{"compound": "ferroelectric orthorhombic hafnium oxide", "system": "aluminum atom occupying a hafnium lattice site neighboring a scandium atom occupying a hafnium lattice site", "method": "HSE06 hybrid DFT", "remark": "the host may rearrange around Al_Hf–Sc_Hf(0)", "binding energy of the complex (isolated defects minus complex) for (Al(Hf)–Sc(Hf))^× from Al(Hf)^× + Sc(Hf)^× [eV]": 1.30}